Crystal, System, Theory, Remark, Excess specific resistance relative to the clean boundary [fΩ m²], Resistance-area product [fΩ m²], Mean electron reflection probability for incidence from the (10 -6 -4 1) grain [%], Mean electron reflection probability for incidence from the (8 -6 -2 -9) grain [%], Areal Landauer conductance [×10¹⁵ S/m²]
N guest atom in an interstitial hole of the asymmetric 70° (10 -6 -4 1)/(8 -6 -2 -9) grain boundary of A3 (hcp) Ru, "stability rank 1 (of 130 sites, from the most stable down) by ML interatomic potential, 0.99 solute atoms per nm² of area", LAK + Landauer transport, the same calculation in r2SCAN missed its lab check on pure metals' clean boundaries, -0.025, 0.740, 50.9, 56.8, 0.7285